Q: What does PBEsol ΔSCF on r2SCAN+rVV10 geometries give for a surface Mo atom (bonded to H and 10 Mo, and to Al of the adsorbate; 0.1 Å above the adsorbate-free surface's top heavy atom; one of 3 alike) beside reacted AlH3(NMe3) (split into C3H11AlN (on Mo) and H (on Mo)) on clean Mo(110) surface (coverage = 0.89/nm2) (remark: its lab check passed, but had no case like this; other products may be lower)?
A: The Mo 3d5/2 binding energy (referenced to the Fermi level, calibrated to one measured line) is 227.62 eV and the Mo 3d5/2 binding energy shift relative to the substrate peak is -0.27 eV.